formula  space group  case  method  remark  result
InNTi3 (100)  #12  4.4 Å film  hybrid DFT (HSE06)  -  DOS within ~0.2 eV of E_F 0.552 states/eV per atom
magnesium silicide  #189  -  hybrid DFT (HSE06)  -  DOS within ~0.2 eV of E_F 0.160 states/eV per atom
Ag3Ga2Sc2  #65  -  DFT (r2SCAN)  -  DOS within ~0.2 eV of E_F 0.521 states/eV per atom
Bi2CaRh (101)  #129  8.2 Å film  SCAN+rVV10  -  DOS within ~0.2 eV of E_F 0.341 states/eV per atom
Al2Au8Mg (110)  #12  7.7 Å film  SCAN+rVV10  doubtful  DOS within ~0.2 eV of E_F 0.285 states/eV per atom
FeIr3Zn2  Cmmm  (010) surface, 19.0 Å film  DFT (PBEsol)  -  DOS within ~0.2 eV of E_F 0.729 states/eV per atom; near-E_F spin polarization 23.60 %; largest single-site spin moment (m_max) 3.014 μ_B
WIr3Co2  -  (110) film, about 8 Å thick (on the ordered crystal's own axes), with Cu for the outermost Co  hybrid DFT (HSE06)  -  DOS within ~0.2 eV of E_F 0.447 states/eV per atom; near-E_F spin polarization 2.50 %; largest single-site spin moment (m_max) 2.220 μ_B
MoNi2Zn  #123  -  BEEF-vdW  -  DOS within ~0.2 eV of E_F 0.718 states/eV per atom; Fermi-surface average of v_F 3.563 10⁵ m/s
Cu2Mg2Sn2Sr  #166  -  optB86b-vdW  -  DOS within ~0.2 eV of E_F 0.237 states/eV per atom
cerium monosilicide  #62  -  MS0  -  DOS within ~0.2 eV of E_F 1.506 states/eV per atom; near-E_F spin polarization 44.52 %; largest single-site spin moment (m_max) 0.907 μ_B
TaZn3  P63/mmc  (0001) surface, 6.7 Å film  DFT (r2SCAN)  -  DOS within ~0.2 eV of E_F 0.879 states/eV per atom
Mg4Pt2InAl  P-6m2  (11-20) surface, 9.0 Å film  DFT (PBEsol)  -  DOS within ~0.2 eV of E_F 0.445 states/eV per atom
CuRu2Sc3  #123  -  DFT (r2SCAN)  -  DOS within ~0.2 eV of E_F 0.562 states/eV per atom
vanadium (111)  #229  3.4 Å film  hybrid DFT (HSE06)  -  DOS within ~0.2 eV of E_F 0.537 states/eV per atom
Co3Ni2Pd (11-20)  #187  6.3 Å film  DFT (PBEsol)  -  DOS within ~0.2 eV of E_F 1.286 states/eV per atom; near-E_F spin polarization -76.74 %; largest single-site spin moment (m_max) 1.988 μ_B
Au2Ba (110)  #141  9.4 Å film  r2SCAN+SOC  doubtful  DOS within ~0.2 eV of E_F 0.339 states/eV per atom
Al2Mg3Pd4 (0001)  #164  8.4 Å film  hybrid DFT (HSE06)  -  DOS within ~0.2 eV of E_F 0.287 states/eV per atom
NbCrTe5  P21/m  (100) surface, 8.8 Å film  MS-B86bl  -  DOS within ~0.2 eV of E_F 0.561 states/eV per atom; near-E_F spin polarization 54.74 %; largest single-site spin moment (m_max) 2.730 μ_B
BiCaMg  -  slab model of the (100) surface, about 9 Å thick (on the ordered crystal's own axes), with Sr for the outermost Ca  DFT (PBEsol)  -  DOS within ~0.2 eV of E_F 0.419 states/eV per atom
Nb2MoNi  P4/mmm  (110) surface, 4.5 Å film  HISS  -  DOS within ~0.2 eV of E_F 0.561 states/eV per atom
Mn2Ti7 (001)  #12  17.9 Å film  DFT (PBEsol)  -  DOS within ~0.2 eV of E_F 1.200 states/eV per atom
Ni4P2Ti (001)  #136  3.5 Å film  SOGGA  -  DOS within ~0.2 eV of E_F 1.027 states/eV per atom
Ti2W2C3  C2/m  (110) surface, 8.7 Å film  SCAN+rVV10  -  DOS within ~0.2 eV of E_F 0.483 states/eV per atom
HfInPtRh (100)  #119  4.2 Å film  DFT (PBEsol)  -  DOS within ~0.2 eV of E_F 0.425 states/eV per atom
IrSnSe4  C2/m  sheet, 2 layers  HSE06+D3(BJ)  -  DOS within ~0.2 eV of E_F 0.434 states/eV per atom
Fe3NiPt2  #123  -  vdW-DF-cx  -  DOS within ~0.2 eV of E_F 0.758 states/eV per atom; near-E_F spin polarization -52.86 %; largest single-site spin moment (m_max) 2.868 μ_B
ScAg4  I4/m  (110) surface, 13.8 Å film  MVS  -  DOS within ~0.2 eV of E_F 0.561 states/eV per atom
rhenium trioxide (10-10)  #191  6.2 Å film  vdW-DF-cx  -  DOS within ~0.2 eV of E_F 0.325 states/eV per atom
Au2PdSn  I-4m2  (100) surface, 8.2 Å film  DFT (r2SCAN)  doubtful  DOS within ~0.2 eV of E_F 0.446 states/eV per atom
Ni2PtSi4 (11-20)  #166  3.7 Å film  DFT (PBEsol)  doubtful  DOS within ~0.2 eV of E_F 0.668 states/eV per atom
Ga2PdRu (110)  #123  6.5 Å film  hybrid DFT (HSE06)  -  DOS within ~0.2 eV of E_F 0.346 states/eV per atom
Al2BaPt (001)  #63  14.6 Å film  r2SCAN+SOC  -  DOS within ~0.2 eV of E_F 0.569 states/eV per atom